Simulation summary

formula; functional; result
Σ5 twist (100) grain boundary in Cu with S in hole 1 and S for its tight atom; PET-MAD (a learned potential); "segregation energy normalised per defect -0.24 eV; grain boundary energy 0.58 J/m^2; GB expansion e_GB 1.03 angstrom"
B-doped Ir Σ3(112) grain boundary (interstitial site 1); PET-MAD (a learned potential); "segregation energy normalised per defect -1.30 eV; GB expansion e_GB 0.394 angstrom"
2-fold supercell of the (10-11) ruthenium grain boundary with oxygen occupying interstice 1; PET-MAD (a learned potential); "segregation energy normalised per defect -0.893 eV; GB expansion e_GB 0.304 angstrom"
S-doped Rh Σ3(111) grain boundary (interstitial site 1); r2SCAN (VASP, on a learned potential's structure, coarse mesh); segregation energy normalised per defect -0.125 eV
Σ5(310) Mo grain boundary with C at interstitial sites 1 and 2 (2-fold supercell); PET-MAD (a learned potential, grain ang: 16, relaxed ang: 12); "segregation energy normalised per defect -1.78 eV; grain boundary energy -0.18 J/m^2; GB expansion e_GB 0.559 angstrom"
Cu Σ11(113) boundary containing one tight-site vacancy per 4-fold cell; PET-MAD (a learned potential); "segregation energy normalised per defect 0.0333 eV; grain boundary energy 0.805 J/m^2; GB expansion e_GB 0.358 angstrom"
(20-23) Ru GB with C solute in interstitial void 3; r2SCAN (our DFT code, on a learned potential's structure, mesh ang: 32); segregation energy normalised per defect -0.648 eV
Cu Σ11(113) grain boundary with C at interstitial site 2 and S substituted at the loose site (4-fold supercell); r2SCAN meta-GGA; "segregation energy normalised per defect -0.329 eV; grain boundary energy 0.108 J/m^2; GB expansion e_GB 0.615 angstrom"
Σ5 twist (100) grain boundary in Cu, second form, with C in hole 1 and C in hole 2; PET-MAD (a learned potential); "segregation energy normalised per defect -0.531 eV; grain boundary energy 0.523 J/m^2; GB expansion e_GB 0.617 angstrom"
a Σ13(510) grain boundary in W with B in hole 1 and B in hole 2; PET-MAD (a learned potential); "segregation energy normalised per defect -3.28 eV; grain boundary energy -1.88 J/m^2; GB expansion e_GB 0.577 angstrom"
a (10-12) grain boundary in Ru with S in hole 2 and its roomy atom taken out, in a 2-fold cell; PET-MAD (a learned potential); "segregation energy normalised per defect -1.16 eV; grain boundary energy 0.707 J/m^2; GB expansion e_GB 0.579 angstrom"
Σ13(134) grain boundary in Ir with H at interstitial site 3, P at the roomy substitutional site and Si at the tight substitutional site; PET-MAD (a learned potential); "segregation energy normalised per defect -0.908 eV; grain boundary energy 0.534 J/m^2; GB expansion e_GB 1.05 angstrom"